Computed values

- orthorhombic YPdPtAu (space group No. 47): r2SCAN meta-GGA mean Bader basin volume (Y) 12.8 Å³, mean Bader basin volume (Pd) 17.7 Å³, mean Bader basin volume (Pt) 20.7 Å³, mean Bader basin volume (Au) 20.0 Å³
- rhombohedral Ag3Sc3SnSe8 (space group No. 166): r2SCAN meta-GGA mean Bader basin volume (Ag) 19.6 Å³, mean Bader basin volume (Sc) 10.9 Å³, mean Bader basin volume (Sn) 16.6 Å³, mean Bader basin volume (Se) 30.3 Å³
- monoclinic RbCa(NH2)3 (space group No. 15): r2SCAN meta-GGA mean Bader basin volume (Rb) 27.2 Å³, mean Bader basin volume (Ca) 12.6 Å³, mean Bader basin volume (N) 19.4 Å³, mean Bader basin volume (H) 5.2 Å³
- triclinic C12H16N6O10 (space group No. 2): r2SCAN+rVV10 mean Bader basin volume (C) 7.7 Å³, mean Bader basin volume (H) 2.7 Å³, mean Bader basin volume (O) 16.0 Å³, mean Bader basin volume (N) 11.8 Å³
- U2IrC2 (space group I4/mmm): r2SCAN meta-GGA mean Bader basin volume (U) 17.0 Å³, mean Bader basin volume (Ir) 20.0 Å³, mean Bader basin volume (C) 11.2 Å³
- tetragonal Li2PtH4 (space group No. 139): r2SCAN meta-GGA mean Bader basin volume (Li) 3.6 Å³, mean Bader basin volume (Pt) 26.6 Å³, mean Bader basin volume (H) 8.1 Å³
- monoclinic RbV2PS10 (space group No. 7): r2SCAN+rVV10 mean Bader basin volume (Rb) 28.3 Å³, mean Bader basin volume (V) 8.8 Å³, mean Bader basin volume (P) 9.5 Å³, mean Bader basin volume (S) 25.9 Å³
- TiSnO4 (space group I-4m2): r2SCAN meta-GGA mean Bader basin volume (Ti) 7.2 Å³, mean Bader basin volume (Sn) 10.1 Å³, mean Bader basin volume (O) 14.6 Å³
- monoclinic LaCo2Sn2 (space group No. 12): r2SCAN meta-GGA mean Bader basin volume (La) 22.8 Å³, mean Bader basin volume (Co) 16.9 Å³, mean Bader basin volume (Sn) 24.4 Å³
- hexagonal Be (space group No. 194): r2SCAN meta-GGA mean Bader basin volume (Be) 3.1 Å³
- orthorhombic Sc4Co3Ir (space group No. 47): r2SCAN meta-GGA mean Bader basin volume (Sc) 10.4 Å³, mean Bader basin volume (Co) 19.8 Å³, mean Bader basin volume (Ir) 25.4 Å³
- tetragonal Cs2V5O13 (space group No. 107): r2SCAN+U mean Bader basin volume (Cs) 34.8 Å³, mean Bader basin volume (V) 7.9 Å³, mean Bader basin volume (O) 17.9 Å³
- rhombohedral Ba6RhAu2In (space group No. 146): r2SCAN meta-GGA mean Bader basin volume (Ba) 38.5 Å³, mean Bader basin volume (Rh) 43.6 Å³, mean Bader basin volume (Au) 44.2 Å³, mean Bader basin volume (In) 57.4 Å³
- hexagonal Sc4SiN2S (space group No. 187): r2SCAN meta-GGA mean Bader basin volume (Sc) 9.9 Å³, mean Bader basin volume (Si) 26.4 Å³, mean Bader basin volume (N) 15.0 Å³, mean Bader basin volume (S) 21.7 Å³
- rhombohedral Ag6Ga8Sn (space group No. 148): r2SCAN meta-GGA mean Bader basin volume (Ag) 19.1 Å³, mean Bader basin volume (Ga) 17.1 Å³, mean Bader basin volume (Sn) 23.8 Å³
- triclinic C10H10Cl6OZr (space group No. 2): r2SCAN+rVV10 mean Bader basin volume (Zr) 11.6 Å³, mean Bader basin volume (H) 6.3 Å³, mean Bader basin volume (C) 10.0 Å³, mean Bader basin volume (O) 15.4 Å³, mean Bader basin volume (Cl) 31.8 Å³
- HfZr2FeRh2Al3 (space group Amm2): r2SCAN meta-GGA mean Bader basin volume (Hf) 14.1 Å³, mean Bader basin volume (Zr) 14.1 Å³, mean Bader basin volume (Fe) 24.4 Å³, mean Bader basin volume (Rh) 25.7 Å³, mean Bader basin volume (Al) 10.8 Å³
- monoclinic AuSc6Se3S2 (space group No. 12): r2SCAN meta-GGA mean Bader basin volume (Au) 32.1 Å³, mean Bader basin volume (Sc) 11.1 Å³, mean Bader basin volume (Se) 28.9 Å³, mean Bader basin volume (S) 25.7 Å³
- orthorhombic CsMoF6 (space group No. 71): r2SCAN+U mean Bader basin volume (Cs) 37.3 Å³, mean Bader basin volume (Mo) 8.9 Å³, mean Bader basin volume (F) 16.9 Å³
- hexagonal UPt3 (space group No. 194): r2SCAN meta-GGA mean Bader basin volume (U) 16.7 Å³, mean Bader basin volume (Pt) 18.2 Å³
- hexagonal Y2Cu2SnSi (space group No. 187): r2SCAN meta-GGA mean Bader basin volume (Y) 16.0 Å³, mean Bader basin volume (Cu) 17.9 Å³, mean Bader basin volume (Sn) 28.7 Å³, mean Bader basin volume (Si) 25.5 Å³
- tetragonal Ba2SrZn (space group No. 99): r2SCAN meta-GGA mean Bader basin volume (Ba) 52.2 Å³, mean Bader basin volume (Sr) 34.8 Å³, mean Bader basin volume (Zn) 47.0 Å³
- cubic Na6CaCl8 (space group No. 225): r2SCAN meta-GGA mean Bader basin volume (Na) 9.3 Å³, mean Bader basin volume (Ca) 12.7 Å³, mean Bader basin volume (Cl) 35.8 Å³
- monoclinic FrAl2F7 (space group No. 10): r2SCAN meta-GGA mean Bader basin volume (Fr) 39.5 Å³, mean Bader basin volume (Al) 3.0 Å³, mean Bader basin volume (F) 15.0 Å³